Computed values

| Crystal | System | Theory | Remark | Initial-state O 1s binding-energy shift (relative to its element's mean in the defect-free film) [eV] | Initial-state O 1s binding-energy shift (relative to the same atom without the defect) [eV] |
|---|---|---|---|---|---|
| reduced-density amorphous InGaZnO4 (ρ = 5.53 g cm⁻³) | O atom (bonded to 2 In, 1 Ga and 1 Zn; to 2 In and 1 Ga without the defect; 3.41 Å from the defect) at interstitial H (charge -1; as a hydroxyl; nearest metals Ga at 2.4 Å, In at 2.8 Å, In at 2.8 Å, Ga at 2.9 Å and Zn at 2.9 Å) | DFT-r2SCAN | not checked against measurements; a learned potential made the glass; it may ionize in a larger cell; metals trap two of the electrons, and in HSE06 such forms are almost never as stable as charge +1; includes a lasting rearrangement of the glass; without the cell's charged background, about 0.2 eV higher per unit of positive charge; with the core hole its sign may differ | -0.06 | 0.20 |
| amorphous In-Ga-Zn oxide (In:Ga:Zn = 4:1:1) | O atom (bonded to 2 In and 1 Zn; 3.97 Å from the defect) at interstitial H (charge -1; as a hydroxyl; nearest metals In at 2.5 Å, Zn at 2.6 Å, In at 2.7 Å, In at 2.7 Å and In at 3.0 Å) | DFT-r2SCAN | not checked against measurements; a learned potential made the glass; it may ionize in a larger cell; metals trap two of the electrons, and in HSE06 such forms are almost never as stable as charge +1; without the cell's charged background, about 0.2 eV higher per unit of positive charge; with the core hole its sign may differ | -0.48 | -0.12 |
| amorphous In-Ga oxide (In:Ga = 3:1) | O atom (bonded to 2 In and 1 Ga; to 2 In and 2 Ga without the defect; 2.57 Å from the defect) at an O vacancy holding one H (charge -1; as H on metal; the missing O was bonded to 3 In and 1 Ga; nearest metals In at 2.1 Å, Ga at 2.2 Å, In at 2.5 Å, In at 2.7 Å and In at 3.7 Å) | DFT-r2SCAN | not checked against measurements; a learned potential made the glass; it may ionize in a larger cell; metals trap two of the electrons, and in HSE06 such forms are almost never as stable as charge +1; without the cell's charged background, about 0.2 eV higher per unit of positive charge; with the core hole its sign may differ | -0.17 | -0.23 |
| amorphous indium gallium zinc oxide with an atomic ratio of In:Ga:Zn = 1:3:6 | O atom (bonded to 1 In, 1 Ga and 1 Zn; 3.49 Å from the defect) at an O vacancy (charge 0; the missing O was bonded to 1 In, 1 Ga and 1 Zn; nearest metals Ga at 1.7 Å, In at 1.8 Å, Zn at 2.5 Å, Zn at 3.3 Å and Zn at 3.5 Å) | DFT-r2SCAN | not checked against measurements; a learned potential made the glass; with the core hole its sign may differ | -0.71 | -0.04 |